{"formula": "interstitial O near the interface of amorphous Al2O3 on bixbyite In2O3(001)", "case": "2.7 Å into the amorphous Al2O3 from interface 2, bonded to 1 Al + 1 In + 1 O at charge +2, bonded to 2 Al + 2 In at charge -2", "xc": "r2SCAN", "remark": "one site in one model; a metastable level in HSE06; the glass itself may hold the carrier; its depth differs with its charge; the same calculation in HSE06 missed its lab check", "charge-transition level (+1/0) above the valence band edge of bixbyite In₂O₃ [eV]": 0.48}